First-principles data

| Compound | Case | Method | Remark | Energy of the 0/-1 transition level relative to the valence-band edge of Si₀.₇₅Ge₀.₂₅ [eV] | Energy of the 0/-2 transition level relative to the valence-band edge of Si₀.₇₅Ge₀.₂₅ [eV] | Energy of the -1/-2 transition level relative to the valence-band edge of Si₀.₇₅Ge₀.₂₅ [eV] |
|---|---|---|---|---|---|---|
| a Ge dangling bond (backed by two Si and one Ge) with N in place of the Ge near the interface of SiO2 on relaxed Si0.75Ge0.25(001) | 0.9 Å into the Si0.75Ge0.25 from interface 1 | HSE | one site in one model; one charge is only metastable; this method missed its lab check | 1.39 | 1.34 | 1.29 |